Crystal & Method & Initial-state Sn-F bond length for the ligand that is lost [Å] & Overall Wiberg-Mayer bond order between the leaving ligand and the rest of the complex & Relaxed bond force constant k$_{relaxed}$ for the bond that dissociates [N/m] & Total Bader charge of the departing ligand in the reactant complex [e] & Electronic dissociation energy to frozen fragments [kJ mol⁻¹] \\
\hline
gas-phase reaction SnF3Cl → SnF2Cl + F & PBE0-D3(BJ) & 1.884 & 0.64 & 432 & -0.69 & 445 \\
the gas-phase reaction SnF2(OH)2 → SnF(OH)2 + F & PBE0-D3(BJ) & 1.901 & 0.61 & 396 & -0.72 & 464 \\